Task: estimate the r²SCAN result for Mg2WPt9 [P4/mmm, no. 123].
Answer: density of states at the Fermi level with spin-orbit coupling 0.63 per eV per atom and E_coh with spin-orbit coupling 5.29 eV atom⁻¹

Task: estimate the r2SCAN+rVV10 result for Sn6As2Te3Se [C2/m, no. 12].
Answer: imaginary dielectric function ε_2 (interband only) at 0.5 eV 43, imaginary dielectric function ε_2 (interband only) at 0.75 eV 11, imaginary dielectric function ε_2 (interband only) at 1 eV 8.2, imaginary dielectric function ε_2 (interband only) at 1.25 eV 25, imaginary dielectric function ε_2 (interband only) at 1.5 eV 64 and imaginary dielectric function ε_2 (interband only) at 2 eV 45

Q: What does r2SCAN shifted to the HSE06 gap give for B4PoO8 [C2/c, no. 15]?
A: The zero-frequency electronic refractive index is 1.95, the optical dielectric constant is 3.81, the refractive index at a wavelength of 589 nm is 1.98, the zero-frequency electronic birefringence Δn(0) is 0.090, the Δn at 589 nm is 0.097 and the Abbe number V_d is 42.

Q: What does HSE give for Sr2BiMgO6 [P21/c, no. 14]?
A: The calculated band gap E_g is 0.22 eV.